Simulation summary

Compound	Case	Method	Remark	Substitution energy [eV]
2Ha-tantalum diselenide	Ca_Ta, 1 in every 8 substituted	optB88-vdW	doubtful: it includes the strain energy of another functional's geometry	0.40